Computed values

tetragonal BaTiO3 (P4mm), -1% uniaxial strain along [001] / PBEsol / energy relative to the unstrained cell 0.496 meV/atom / uniaxial stress, positive in tension -1.024 GPa
Ti₂LaKO₆ (Pmm2, no. 25), under uniaxial strain of +2.4% in the [001] direction / PBE / energy relative to the unstrained cell 0.749 meV/atom / uniaxial stress, positive in tension 0.928 GPa
RuFeCr₂N (P4/mmm, no. 123), under biaxial strain of +1% in the (110) plane / PET-OMat-S (machine-learned potential) / energy relative to the unstrained cell 2.817 meV/atom / mean in-plane stress, positive in tension 4.105 GPa
AuAlSe2 (Pmn21), -2.4% uniaxial strain along [100] / PET-OMat-S+D3(BJ) (machine-learned potential) / energy relative to the unstrained cell 3.117 meV/atom / uniaxial stress, positive in tension -1.800 GPa
CoMnTe₂ (Pmma, no. 51), under biaxial strain of -3% in the (001) plane / SevenNet-l3i5 (machine-learned potential) / energy relative to the unstrained cell 20.55 meV/atom / mean in-plane stress, positive in tension -6.166 GPa
HgZn3S4 (P3m1), +1.12% shear strain between [1-100] and [11-20] / Stillinger-Weber (force field) / energy relative to the unstrained cell 0.232 meV/atom / shear stress 0.315 GPa
Ga2AlPAs2 (I-4m2), +3% biaxial strain in the (001) plane, other dimensions held / r2SCAN / energy relative to the unstrained cell 20.95 meV/atom / mean in-plane stress, positive in tension 4.773 GPa
InGaO3 (Cm), -1% uniaxial strain along [010] / PBE (remark: doubtful: it includes the strain energy of another functional's geometry) / energy relative to the unstrained cell 3.955 meV/atom
ε-silver vanadium oxide (C2/m, no. 12), under uniaxial strain of +1.5% in the [001] direction / PBE / energy relative to the unstrained cell 0.337 meV/atom / uniaxial stress, positive in tension 0.733 GPa
fergusonite LaNbO4 (C2/c), -0.5% biaxial strain in the (010) plane / PBEsol / energy relative to the unstrained cell 0.615 meV/atom / mean in-plane stress, positive in tension -1.357 GPa
silicon-XII, under biaxial strain of -0.5% in the (0001) plane / SCC-DFTB (tight binding) / energy relative to the unstrained cell 0.598 meV/atom / mean in-plane stress, positive in tension -1.055 GPa
Ga4P3As (Amm2), +2.25% uniaxial strain along [100] / r2SCAN / energy relative to the unstrained cell 4.480 meV/atom / uniaxial stress, positive in tension 3.022 GPa
CuPt-ordered In₂PAs, under uniaxial strain of -1% in the [0001] direction / GFN1-xTB (tight binding) / energy relative to the unstrained cell 0.578 meV/atom / uniaxial stress, positive in tension -0.679 GPa
In4Se3S (P3m1), +2% biaxial strain in the (0001) plane, other dimensions held / PBE+D3(BJ) / energy relative to the unstrained cell 5.012 meV/atom / mean in-plane stress, positive in tension 1.642 GPa
magnesium oxide (P4₂/mnm, no. 136), under uniaxial strain of -1% in the [001] direction / rigid-ion Morse (force field) / energy relative to the unstrained cell 0.305 meV/atom / uniaxial stress, positive in tension -0.774 GPa
α-quartz germania (P3₂21, no. 154), biaxially strained by +3% in the (0001) plane, cell otherwise fixed / rigid-ion Morse (force field) (remark: doubtful) / energy relative to the unstrained cell 7.608 meV/atom / mean in-plane stress, positive in tension 3.793 GPa
TaNb5C2N4 (C2/m), +1.6% biaxial strain in the (010) plane, other dimensions held / PET-OMAD-S (machine-learned potential) / energy relative to the unstrained cell 11.08 meV/atom / mean in-plane stress, positive in tension 9.920 GPa
Ta2W3MoN6 (P3m1), +2% biaxial strain in the (11-20) plane / PET-OMat-S (machine-learned potential) / energy relative to the unstrained cell 9.984 meV/atom / mean in-plane stress, positive in tension 6.853 GPa
NiPd₂PtSi₂ (P-4m2, no. 115), under biaxial strain of +0.75% in the (100) plane / PET-OMat-S (machine-learned potential) / energy relative to the unstrained cell 0.961 meV/atom / mean in-plane stress, positive in tension 1.371 GPa
SnMg₂SiO₆ (R3, no. 146), biaxially strained by +3% in the (0001) plane, cell otherwise fixed / SevenNet-0 (machine-learned potential) / energy relative to the unstrained cell 24.49 meV/atom / mean in-plane stress, positive in tension 12.00 GPa
Zn₅S₃SeTe (R3m, no. 160), biaxially strained by -3.6% in the (0001) plane, cell otherwise fixed / LDA / energy relative to the unstrained cell 32.35 meV/atom / mean in-plane stress, positive in tension -7.426 GPa
NaKGeF₆ (F-43m, no. 216), under biaxial strain of -1.5% in the (001) plane / SCAN / energy relative to the unstrained cell 3.264 meV/atom / mean in-plane stress, positive in tension -1.917 GPa
antifluorite potassium telluride, under biaxial strain of +1% in the (110) plane / MACE-MPA-0 (machine-learned potential) / energy relative to the unstrained cell 0.779 meV/atom / mean in-plane stress, positive in tension 0.266 GPa
AuNaBr₃ (C2/m, no. 12), +3.38% shear, axes [001] and [010] / PET-MAD-S 1.6 (machine-learned potential) / energy relative to the unstrained cell 0.611 meV/atom / shear stress 0.178 GPa